| Formula | Symmetry | System | Method | Result |
|---|---|---|---|---|
| Hg2AsBr | P3m1 | - | PBEsol | electronic DOS in a window of about ±0.2 eV centered on the Fermi energy 0.305 states/eV per atom; Fermi velocity averaged over the Fermi surface 6.304 10⁵ m/s |
| half-Heusler MgCuSb | F-43m | -1.5% biaxial strain in the (001) plane | PBEsol | electronic DOS in a window of about ±0.2 eV centered on the Fermi energy 0.141 states/eV per atom; energy relative to the unstrained structure 3.800 meV per atom; average in-plane stress (σ_xx + σ_yy)/2 (tensile > 0) -2.004 GPa |
| HfPtSe3Te | P3m1 | +2% biaxial strain in the (0001) plane | LDA | electronic DOS in a window of about ±0.2 eV centered on the Fermi energy 0.216 states/eV per atom |
| ZrMoN2 | P-3m1 | +2% uniaxial strain along [1-100], other dimensions held | LDA | electronic DOS in a window of about ±0.2 eV centered on the Fermi energy 0.338 states/eV per atom; Fermi velocity averaged over the Fermi surface 3.450 10⁵ m/s; energy relative to the unstrained structure 6.425 meV per atom; uniaxial stress σ (positive in tension) 9.455 GPa |